Task: estimate the PET-MAD-S 1.6+D3(BJ) (machine-learned potential) result for TiSnSi2S8 (P-42m).
Answer: formation energy referenced to the P-4m2 phases of SnSiS4 and TiSiS4 -4.777 meV atom⁻¹